Calculated properties

wurtzite GaN in P6$_3$mc, $\mathrm{Al_{Ga}}$-$\mathrm{V_{Ga}}$, charge -1, spin 1, about C1 symmetry, nucleus: Ga with 4 N at 1.92 to 1.96 Å, 1.92 Å from the atom with the most spin, the highest in isotropic coupling's size of 3 such by r2SCAN on HSE06 geometries => nuclear quadrupole coupling constant (NQCC) of gallium-69 11.1 MHz, net unpaired spin inside the atomic Voronoi polyhedron -0.006 electrons
β-Ga2O3 in C2/m, Cr on Ga's site, charge 0, spin 3/2, on the Ga site with 6 O at a mean 2.00 Å, about Cs symmetry, nucleus: Ga with 4 O at 1.83 to 1.87 Å, 3.41 Å from the atom with the most spin, mean of 2 alike by DD-PBE0 on HSE06 geometries => nuclear quadrupole coupling constant (NQCC) of gallium-69 15.3 MHz, net unpaired spin inside the atomic Voronoi polyhedron 0.001 electrons
ZnGaInO$_4$ in P2/m, $\mathrm{N_{O}}$-$\mathrm{Zn_{Ga}}$, Ga and Zn ordered in rows, charge +3, spin 1/2, on the O site with 1 Ga and 3 In at a mean 2.15 Å, about C1 symmetry, nucleus: Ga with 5 O at 1.85 to 2.23 Å, 3.52 Å from the atom with the most spin by r2SCAN on HSE06 geometries => nuclear quadrupole coupling constant (NQCC) of gallium-69 19.6 MHz, net unpaired spin inside the atomic Voronoi polyhedron 0.000 electrons